[r2SCAN meta-GGA] NaRhS2 (space group R3m): hot-electron energy loss rate due to polar optical phonons = 0.756 eV/ps, inverse polar-phonon emission rate of hot electrons = 28.5 fs, m_e* (hot electrons) = 0.435 m_0, hot-hole energy loss rate via polar optical phonon emission = 1.513 eV/ps, hot-hole polar optical phonon emission time = 14.3 fs, hot-carrier effective mass (holes) = 1.547 m_0
[r2SCAN+rVV10] hexagonal antiperovskite Ba3SbN (space group P63/mmc): hot-electron energy loss rate due to polar optical phonons = 2.568 eV/ps, inverse polar-phonon emission rate of hot electrons = 9.6 fs, m_e* (hot electrons) = 0.514 m_0, hot-hole energy loss rate via polar optical phonon emission = 2.195 eV/ps, hot-hole polar optical phonon emission time = 11.1 fs, hot-carrier effective mass (holes) = 0.429 m_0
[r2SCAN meta-GGA] RbNbS2 (space group P63/mmc): hot-electron energy loss rate due to polar optical phonons = 0.390 eV/ps, inverse polar-phonon emission rate of hot electrons = 29.7 fs, m_e* (hot electrons) = 0.600 m_0, hot-hole energy loss rate via polar optical phonon emission = 0.185 eV/ps, hot-hole polar optical phonon emission time = 53.3 fs, hot-carrier effective mass (holes) = 0.538 m_0
[r2SCAN meta-GGA] SbAsSe3 (space group R3m): hot-electron energy loss rate due to polar optical phonons = 0.522 eV/ps, inverse polar-phonon emission rate of hot electrons = 17.5 fs, m_e* (hot electrons) = 0.362 m_0, dielectric factor 1/ε_∞ − 1/ε_0 in the Fröhlich cooling rate = 0.0468
[r2SCAN+rVV10] Li2CdSe2 (space group P3m1): hot-electron energy loss rate due to polar optical phonons = 2.039 eV/ps, inverse polar-phonon emission rate of hot electrons = 11.8 fs, m_e* (hot electrons) = 0.186 m_0, hot-hole energy loss rate via polar optical phonon emission = 4.891 eV/ps, hot-hole polar optical phonon emission time = 5.0 fs, hot-carrier effective mass (holes) = 1.065 m_0
[r2SCAN+rVV10] Rb2Se5 (space group C2/m): hot-electron energy loss rate due to polar optical phonons = 1.182 eV/ps, inverse polar-phonon emission rate of hot electrons = 7.6 fs, m_e* (hot electrons) = 0.721 m_0, hot-hole energy loss rate via polar optical phonon emission = 0.873 eV/ps, hot-hole polar optical phonon emission time = 9.7 fs, hot-carrier effective mass (holes) = 0.594 m_0
[r2SCAN meta-GGA] LiAsSe2 (space group Cc): hot-electron energy loss rate due to polar optical phonons = 1.144 eV/ps, inverse polar-phonon emission rate of hot electrons = 18.0 fs, m_e* (hot electrons) = 0.371 m_0, hot-hole energy loss rate via polar optical phonon emission = 1.776 eV/ps, hot-hole polar optical phonon emission time = 11.5 fs, hot-carrier effective mass (holes) = 0.981 m_0